Computed values

Calculations on ordered Sc₀.₈In₀.₂N in C2/m (-1.5% axial strain along [010] at fixed cross-section) with PET-MAD-S 1.6 (machine-learned potential) yield an E_strain of 3.349 meV/atom and a σ (uniaxial, tension positive) of -6.281 GPa. Calculations on CdZnAl4O8 in Cm (+3.38% shear strain between [010] and [100]) with DFT-PBEsol yield an E_strain of 1.328 meV/atom and a σ_shear of 1.238 GPa. Calculations on HfRuP in P-62m (-3% biaxial strain in the (11-20) plane) with PET-MAD-S 1.6 (machine-learned potential) yield an E_strain of 29.82 meV/atom and a mean biaxial stress (tension positive) of -11.12 GPa. With PET-OMat-S (machine-learned potential), we obtain for ordered Ta₀.₅Nb₀.₅C in C2/m (under uniaxial strain of -1.6% in the [001] direction) an E_strain of 3.417 meV/atom and a σ (uniaxial, tension positive) of -6.079 GPa. With PET-OMat-S (machine-learned potential), we obtain for Sr₂ZrSnO₆ in I4/m (under biaxial strain of -2% in the (110) plane) an E_strain of 11.80 meV/atom and a mean biaxial stress (tension positive) of -6.952 GPa. With DFT-PBEsol, we obtain for ordered AlAs₀.₅Sb₀.₅ in P-4m2 (under uniaxial strain of -1% in the [110] direction) an E_strain of 0.502 meV/atom and a σ (uniaxial, tension positive) of -0.608 GPa. Calculations on ordered InGa₀.₅Al₀.₅Se₃ in R3 (+2.25% axial strain along [0001] at fixed cross-section) with DFT-PBEsol yield an E_strain of 3.712 meV/atom and a σ (uniaxial, tension positive) of 2.334 GPa. With DFT-PBEsol, we obtain for Li₂Ag₃ in I4/mmm (under biaxial strain of +1.6% in the (001) plane) an E_strain of 1.336 meV/atom and a mean biaxial stress (tension positive) of 0.920 GPa. With EAM (force field), we obtain for ZrW2 in Fd-3m (+2.4% uniaxial strain along [111], other dimensions held) an E_strain of 11.17 meV/atom and a σ (uniaxial, tension positive) of 7.827 GPa. With MACE-MPA-0 (machine-learned potential), we obtain for ordered Mg₀.₅Zn₀.₅Se₀.₂₅Te₀.₇₅ in Pm (under biaxial strain of +3% in the (001) plane) an E_strain of 12.97 meV/atom and a mean biaxial stress (tension positive) of 2.176 GPa. Calculations on an isolated sheet of ordered InTe₀.₅Se₀.₂₅S₀.₂₅ (uniaxially strained by +0.75% along a shortest lattice vector) with MACE-MPA-0 (machine-learned potential) yield an E_strain of 0.247 meV/atom and a uniaxial membrane stress (negative in compression) of 0.277 N/m. With PBE+D3, we obtain for SiO₂ in P6₂22 (under uniaxial strain of +1% in the [0001] direction) an E_strain of 0.429 meV/atom and a σ (uniaxial, tension positive) of 1.008 GPa. Calculations on Ag₃Cu₃Sn₂ in Pm (under uniaxial strain of +2% in the [001] direction) with DFT-PBE (remark: doubtful) yield an E_strain of 1.236 meV/atom. Calculations on Mg₂ZnO₃ in P-3m1 ((0001)-plane biaxial strain: +2%, cell clamped out of plane) with rigid-ion Morse (force field) yield an E_strain of 9.345 meV/atom and a mean biaxial stress (tension positive) of 7.618 GPa. With PBE+D3(BJ), we obtain for TaWSe₄ in C2/m (+3% axial strain along [001] at fixed cross-section) an E_strain of 8.967 meV/atom and a σ (uniaxial, tension positive) of 4.836 GPa. With PET-OMAD-S (machine-learned potential), we obtain for Sr3Ru2O5Br2 in I4/mmm (+3% biaxial strain in the (001) plane, other dimensions held) an E_strain of 11.55 meV/atom and a mean biaxial stress (tension positive) of 3.344 GPa. With PET-MAD-S 1.6 (machine-learned potential), we obtain for NbP in I41md (-3% biaxial strain in the (001) plane, other dimensions held) an E_strain of 39.77 meV/atom and a mean biaxial stress (tension positive) of -14.16 GPa. With vdW-DF2, we obtain for trigonal Te in P3₂21 (under biaxial strain of -0.75% in the (0001) plane) (remark: doubtful: it relaxed to a cell whose proportions differ from the given one's by over 8%) an E_strain of 0.624 meV/atom and a mean biaxial stress (tension positive) of -0.270 GPa. Calculations on SnSi7Ge8 in Cm (-2.4% biaxial strain in the (100) plane) with DFT-PBE (remark: doubtful) yield an E_strain of 14.89 meV/atom. Calculations on NbTi₃C₄ in Pmmm (under biaxial strain of +1.2% in the (001) plane) with PET-OMAD-S (machine-learned potential) yield an E_strain of 4.501 meV/atom and a mean biaxial stress (tension positive) of 5.745 GPa. With PET-OMAD-S (machine-learned potential), we obtain for ordered Hf₀.₄Zr₀.₆O₂ in I4/mmm (under biaxial strain of +1% in the (001) plane) an E_strain of 4.062 meV/atom and a mean biaxial stress (tension positive) of 5.922 GPa. Calculations on Pt₂InP in Pmn2₁ (under uniaxial strain of +2% in the [001] direction) with PET-OMAD-S (machine-learned potential) yield an E_strain of 2.645 meV/atom and a σ (uniaxial, tension positive) of 2.594 GPa. Calculations on CaCdAsI in Pmm2 (under uniaxial strain of +3% in the [001] direction) with PBE+D4 yield an E_strain of 0.999 meV/atom and a σ (uniaxial, tension positive) of 0.306 GPa. Calculations on In2GeHfO7 in Cm (+3% biaxial strain in the (001) plane) with DFT-PBEsol yield an E_strain of 14.70 meV/atom and a mean biaxial stress (tension positive) of 5.632 GPa. With MACE-MPA-0 (machine-learned potential), we obtain for ordered Sn₀.₅Si₀.₅O₂ in P2₁ (shear strain of +5.4% between the [100] and [010] directions) an E_strain of 2.963 meV/atom and a σ_shear of 1.114 GPa. Calculations on an isolated sheet of SnO₂ (uniaxial strain of +2% in the sheet plane, transverse to the shortest primitive vector, no Poisson relaxation) with PET-OMat-S (machine-learned potential) yield an E_strain of 4.521 meV/atom and a uniaxial membrane stress (negative in compression) of 2.359 N/m. Calculations on GeSi₂O₆ in C2 (under uniaxial strain of -1.2% in the [100] direction) with rigid-ion Morse (force field) yield an E_strain of 0.350 meV/atom and a σ (uniaxial, tension positive) of -0.667 GPa. Calculations on MgZnO2 in Cm (+1.5% biaxial strain in the (001) plane, other dimensions held) with DFT (LDA) yield an E_strain of 5.025 meV/atom and a mean biaxial stress (tension positive) of 4.496 GPa. With DFT-PBEsol, we obtain for KSrHfBiO6 in F-43m (+1.5% biaxial strain in the (001) plane) an E_strain of 6.483 meV/atom and a mean biaxial stress (tension positive) of 4.961 GPa. Calculations on Pb2InNbO6 in Amm2 (-2% biaxial strain in the (100) plane) with SevenNet-0 (machine-learned potential) yield an E_strain of 3.856 meV/atom and a mean biaxial stress (tension positive) of -2.184 GPa. With PBE+D3, we obtain for PbGeC₂ in P-4m2 (under uniaxial strain of +2% in the [110] direction) an E_strain of 3.265 meV/atom and a σ (uniaxial, tension positive) of 3.531 GPa. With MACE-MPA-0 (machine-learned potential), we obtain for CoNiSi₄ in R-3m (under uniaxial strain of -1% in the [11-20] direction) an E_strain of 0.752 meV/atom and a σ (uniaxial, tension positive) of -1.811 GPa.